{"compound": "ZrN", "space_group": "P6_3/mmc", "system": "(10-10) slab, t_film = 8.2 Å", "method": "PBE", "density of states within about 0.2 eV of the Fermi level [states/eV per atom]": 0.361}